Calculated properties

A surface O atom (bonded to 3 Hf, and to Hf of the adsorbate; 0.4 Å below the adsorbate-free surface's top heavy atom) beside intact adsorbed Hf(NMe2)4 on bare monoclinic HfO2(-111) (coverage 0.76 per nm²) was studied in r2SCAN+rVV10, where its d_min(O–Hf) equals 2.17 Å, its longest O-Hf bond distance equals 2.37 Å and its substrate–adsorbate bond distance d(O–Hf) equals 2.36 Å.